DFT results

| formula | space group | functional | remark | mixing energy relative to LaSF and LaSeF in the P-6m2 structure [meV per atom] |
|---|---|---|---|---|
| La$_{4}$SeS$_{3}$F$_{4}$ | Fmm2 | r2SCAN+D3(BJ) | doubtful: it includes the strain energy of another functional's geometry | 4.816 |
| La$_{2}$SeSF$_{2}$ | Imm2 | HSE06 hybrid DFT | doubtful: it includes the strain energy of another functional's geometry | 6.867 |